First-principles data

We ran GGA-PBEsol on Ga4PAs3 [Pm] and found that its shortest distance from As to its first shell of neighbours is 2.430 Å and its longest distance from As to its first shell of neighbours is 2.461 Å.
When Ga4AlAsPSb3 [Cm, monoclinic] is calculated with GGA-PBE, the shortest distance from As to its first shell of neighbours is 2.520 Å and the longest distance from As to its first shell of neighbours is 2.528 Å.
When In3PAsSb [Cm, monoclinic] is calculated with GGA-PBE, the shortest distance from As to its first shell of neighbours is 2.682 Å and the longest distance from As to its first shell of neighbours is 2.693 Å.
We ran GGA-PBE on CoAuAs2S2 [P2_1, monoclinic] and found that its shortest distance from As to its first shell of neighbours is 2.324 Å and its longest distance from As to its first shell of neighbours is 2.632 Å.